Crystal & Space group & Case & Theory & Result & experiment \\
\hline
MoMn2Co3B3 & Pmma & (001) surface & r2SCAN & E$_{vac}$ − E$_F$ 5.12 eV & - \\
La$_2$SbO$_5$ & #2 & - & the learned potential PET-MAD, at its own relaxed structure and not DFT's & equilibrium volume predicted by a machine-learned interatomic potential 15.75 Å3/atom; formation energy ΔE$_f$ with structures relaxed and evaluated by a machine-learned interatomic potential -2.925 eV atom⁻¹; machine-learned force field energy above the hull of competing phases at MLFF-optimised geometries 71 meV per atom & - \\
ordered W$_{4.75}$Mo$_{0.25}$Si & #123 & - & r2SCAN & G 168.7 GPa; modulus of elasticity 426 GPa & - \\
(11$\bar{2}$0) Nb$_2$Mn$_3$Al surface & #194 & - & r2SCAN & E$_{vac}$ − E$_F$ 3.94 eV & - \\
NiScRhO$_5$ & #9 & - & r2SCAN+U & atomic volume 11.0 Å3/atom & - \\
LaYFe$_2$Si$_4$ & #38 & - & r2SCAN & calculated density 5.32 g cm⁻³; crystal binding energy relative to isolated atoms 5.09 eV atom⁻¹; total DOS at the Fermi energy 0.37 per eV per atom & - \\
chalcopyrite CuAlS$_2$ & #122 & - & r2SCAN+rVV10 & G 38 GPa; modulus of elasticity 100 GPa & - \\
Ag2CuVTe4 & P-42m & - & r2SCAN+rVV10 & O$_2$ mass uptake (step 1) 1.9 % & - \\
(110) CrSi$_2$ surface & #139 & spin-restricted & r2SCAN & E$_{vac}$ − E$_F$ 4.16 eV & CrSi2 (P6222): work function 3.9 eV (approximate mid-value of reported values) \\
IrI2Br2 & Immm & - & r2SCAN+rVV10 & net spin moment 0.00 μB/atom & - \\
Cu3VO6 & P-1 & - & HSE06 & computed energy band gap 2.33 eV & - \\
YScSe$_3$ & #63 & spin-restricted & r2SCAN+rVV10 & atomic volume 23.4 Å3/atom & - \\
Mo$_4$TcO$_{14}$ & #166 & - & r2SCAN+U & net spin moment 0.00 μB/atom & - \\
Cd$_3$IrO$_6$ & #148 & - & r2SCAN & net spin moment 0.00 μB/atom & - \\
Fe2Co2B & Pmma & - & r2SCAN & calculated density 7.84 g cm⁻³; E$_{hull}$ (compound itself excluded from the hull) 121 meV per atom; crystal binding energy relative to isolated atoms 5.12 eV atom⁻¹; total DOS at the Fermi energy 0.32 per eV per atom & - \\
Na2TeO4 & Pbcn & - & HSE06 & computed lowest direct bandgap 3.94 eV & - \\